ScTiO(110) in P4/nmm, 8.9 Å film; r²SCAN; D(E) averaged from about 0.2 eV below to about 0.2 eV above E_F: 0.793 states/eV per atom
Ti₂WB₂, slab model of the (100) surface, about 9 Å thick (on the ordered crystal's own axes), with Sc for the outermost Ti; HSE06; D(E) averaged from about 0.2 eV below to about 0.2 eV above E_F: 0.423 states/eV per atom
In₂AlF₆(010) in C2/m, 14.5 Å film; LDA; D(E) averaged from about 0.2 eV below to about 0.2 eV above E_F: 0.061 states/eV per atom
SrCo4Ge6 in I-42m, (001) surface, 4.3 Å film; r²SCAN; D(E) averaged from about 0.2 eV below to about 0.2 eV above E_F: 0.755 states/eV per atom
Co₂NiCu₃(112̄0) in P3m1, 6.2 Å film; PBEsol; D(E) averaged from about 0.2 eV below to about 0.2 eV above E_F: 0.965 states/eV per atom; degree of spin polarisation around E_F: -65.62 %; largest local magnetic moment (spin contribution): 1.905 μB
Ti₄TaRu₃Cu₂(112̄0) in R3m, 6.5 Å film; r²SCAN; D(E) averaged from about 0.2 eV below to about 0.2 eV above E_F: 0.840 states/eV per atom
MgTi₄O₈(001) in F4̄3m, 12.6 Å film; PBEsol; D(E) averaged from about 0.2 eV below to about 0.2 eV above E_F: 0.394 states/eV per atom
ordered Zr₂.₅Ti₀.₅Zn₂(110) in P4/mmm, 4.6 Å film; optB88-vdW; D(E) averaged from about 0.2 eV below to about 0.2 eV above E_F: 1.052 states/eV per atom
La6GeSe5 in C2/m, (010) surface, 6.4 Å film; HISS; D(E) averaged from about 0.2 eV below to about 0.2 eV above E_F: 0.310 states/eV per atom
TiIrPt(112̄0) in P6₃/mmc, 8.7 Å film; HSE06; D(E) averaged from about 0.2 eV below to about 0.2 eV above E_F: 0.387 states/eV per atom
HfPdCu(110) in I4mm, 9.5 Å film; r2SCAN+SOC; D(E) averaged from about 0.2 eV below to about 0.2 eV above E_F: 0.456 states/eV per atom
VB₃(001) in C2/m, 5.5 Å film; r²SCAN; D(E) averaged from about 0.2 eV below to about 0.2 eV above E_F: 0.167 states/eV per atom
ZrTiSi(001) in I4/mmm, 22.0 Å film; HSE06; D(E) averaged from about 0.2 eV below to about 0.2 eV above E_F: 0.763 states/eV per atom
Au₆Sn₂Bi(001) in C2/c, 7.0 Å film; HSE06; D(E) averaged from about 0.2 eV below to about 0.2 eV above E_F: 0.264 states/eV per atom
Pt₂Ag₃, slab model of the (110) surface, about 9 Å thick ({210} on the underlying cubic axes), with Au for the outermost Ag; HSE06; D(E) averaged from about 0.2 eV below to about 0.2 eV above E_F: 0.376 states/eV per atom
Fe₂CoPt₃(001) in P2/m, 13.0 Å film; HSE06; D(E) averaged from about 0.2 eV below to about 0.2 eV above E_F: 0.290 states/eV per atom; degree of spin polarisation around E_F: -14.91 %; largest local magnetic moment (spin contribution): 3.602 μB
Zr₂Ti₂C₃(001) in C2/m, 15.8 Å film; PBEsol; D(E) averaged from about 0.2 eV below to about 0.2 eV above E_F: 0.605 states/eV per atom
TiRh₅Zn₂(100) in I4/mmm, 3.9 Å film; r²SCAN; D(E) averaged from about 0.2 eV below to about 0.2 eV above E_F: 1.185 states/eV per atom
TiNiSi₂(100) in P4/nmm, 10.7 Å film; HSE06; D(E) averaged from about 0.2 eV below to about 0.2 eV above E_F: 0.432 states/eV per atom
Ca₂AgIn(110) in Pmma, 9.1 Å film; MS1; D(E) averaged from about 0.2 eV below to about 0.2 eV above E_F: 0.705 states/eV per atom
MgSc4PdCu2 in R-3m; HSE06; D(E) averaged from about 0.2 eV below to about 0.2 eV above E_F: 0.561 states/eV per atom
alpha-Sr₂CrO₄ in I4/mmm; r2SCAN+rVV10; D(E) averaged from about 0.2 eV below to about 0.2 eV above E_F: 0.416 states/eV per atom; degree of spin polarisation around E_F: 100 %; largest local magnetic moment (spin contribution): 1.991 μB
Mg4Pd5Au in P4/mmm, (110) surface, 9.1 Å film; r²SCAN (remark: doubtful); D(E) averaged from about 0.2 eV below to about 0.2 eV above E_F: 0.356 states/eV per atom
FeCoPt in I4mm; r²SCAN; D(E) averaged from about 0.2 eV below to about 0.2 eV above E_F: 0.672 states/eV per atom; average v_F: 4.275 10⁵ m/s; degree of spin polarisation around E_F: -58.08 %; largest local magnetic moment (spin contribution): 3.051 μB
CrFeCo₂(100) in I4̄m2, 3.5 Å film; r²SCAN; D(E) averaged from about 0.2 eV below to about 0.2 eV above E_F: 0.794 states/eV per atom; degree of spin polarisation around E_F: -23.93 %; largest local magnetic moment (spin contribution): 3.693 μB
CrNi₅(101̄0) in P6̄2m, 7.4 Å film; r²SCAN; D(E) averaged from about 0.2 eV below to about 0.2 eV above E_F: 0.835 states/eV per atom; degree of spin polarisation around E_F: -41.83 %; largest local magnetic moment (spin contribution): 2.714 μB
Au2Cu2SnSb in I4mm, (100) surface, 6.2 Å film; PBEsol (remark: doubtful); D(E) averaged from about 0.2 eV below to about 0.2 eV above E_F: 0.343 states/eV per atom
CrSi(100) in P4/nmm, 10.5 Å film; r²SCAN (remark: doubtful); D(E) averaged from about 0.2 eV below to about 0.2 eV above E_F: 0.477 states/eV per atom; degree of spin polarisation around E_F: 23.82 %; largest local magnetic moment (spin contribution): 3.249 μB
MoO2, (111) film, about 8 Å thick, with Se for the outermost O; MGGAC; D(E) averaged from about 0.2 eV below to about 0.2 eV above E_F: 0.484 states/eV per atom; degree of spin polarisation around E_F: 3.72 %; largest local magnetic moment (spin contribution): 1.723 μB
ZrTi₂Te₆ in P3̄1m, free-standing 2D crystal, 1 layer; r2SCAN+rVV10; D(E) averaged from about 0.2 eV below to about 0.2 eV above E_F: 0.422 states/eV per atom
Sr₆GeN₂(010) in C2/m, 10.5 Å film; PBEsol; D(E) averaged from about 0.2 eV below to about 0.2 eV above E_F: 0.522 states/eV per atom
YFe₄Si₂(100) in P4₂/mnm, 3.5 Å film; r²SCAN; D(E) averaged from about 0.2 eV below to about 0.2 eV above E_F: 0.740 states/eV per atom; largest local magnetic moment (spin contribution): 2.989 μB